Simulation summary

[HSE06] Si dangling bond (backed by two N and one O) with Al in place of the Si near the interface of SiO2 on Si3N4, distance from interface 2 into the amorphous Si3N4: 0.7 Å (remark: one site in one model; this method missed its lab check): Fermi-contact term A_iso for Al-27, atom of highest spin density, q = -1 = 1255.5 MHz